Simulation summary

Calculations on Ti2Mn3Al [P63/mmc] with PBEsol yield an ωln of 23.6 meV, a clean-limit London penetration depth of 79 nm, an intrinsic coherence length ξ0 of 729 nm and a λ × mean-squared phonon energy of 263 meV².

Calculations on Ba2Fe3CdAs4 [P4/nmm] with PBEsol yield an ωln of 16.8 meV and a λ × mean-squared phonon energy of 72 meV².